Calculated properties

Calculations on Cu16MnGa15Se24S8 (P1) with HSE06 hybrid DFT yield a calculated VBM–CBM gap of 0.00 eV. With r2SCAN meta-GGA, we obtain for CuAu-ordered CuInSe₂ a calculated VBM–CBM gap of 0.00 eV. Experimentally, CuInSe2 (phase not stated) has a band gap of 0.98 eV (single crystal, 100 K, direct). With r²SCAN+rVV10, we obtain for Sn2Ge3Te5 (R3m) a calculated density of 6.26 g cm⁻³, a signed distance to the hull of all other phases (positive above) of 28 meV/atom and a cohesive energy per atom of 3.29 eV/atom. With DD-r²SCANH with spin-orbit coupling, we obtain for Be₄CdTe₅ (I4̄m2) a calculated VBM–CBM gap of 2.55 eV. With r2SCAN meta-GGA, we obtain for FNTi (Pmmn) (temperature: 300, carriers: electrons, doping: 19) a μ_e (AMSET, 300 K, second-best axis) of 100 cm²/(V s), a relative contribution of polar optical phonons to electron scattering in the pure crystal at room temperature of 91 %, a polar optical phonon scattering rate of electrons in the pure crystal at room temperature of 25.8 per ps, a μ_e (n = 10¹⁹ cm⁻³, 300 K, AMSET) of 63 cm²/(V s), an electron conductivity σ_n at room temperature (10¹⁹ electrons/cm³, AMSET) of 101 S/cm and a maximum n-type power factor along the best axis at room temperature (AMSET) of 25.0 μW/(cm K²). With r2SCAN meta-GGA, we obtain for La₅Pb₃ (P6₃/mcm) a modulus of rigidity (G) of 25 GPa and a tensile modulus of 64 GPa. With r2SCAN meta-GGA, we obtain for a (001)-oriented FePd₄ surface (I4/m) an E_vac − E_F of 4.72 eV. With r2SCAN meta-GGA, we obtain for Ge₃Ru₂ (P4̄c2) a magnetic moment per atom of 0.00 μB/atom. With G0W0@r²SCAN, we obtain for Bi₂Pb₃Te₆ (R3̄m) a one-shot GW band gap of 1.10 eV. With HSE06+D3, we obtain for Ga2TeSe2 (I41md) a calculated VBM–CBM gap of 2.42 eV. Calculations on a (112̄0)-oriented Ca₂Ge₃Zn₆ surface (P6̄2m) with r2SCAN meta-GGA yield a surface energy γ of 1.00 J/m2. With r2SCAN meta-GGA, we obtain for Ba₇In₃O₂ (I4/mmm) a cell volume per atom of 36.2 Å³/atom.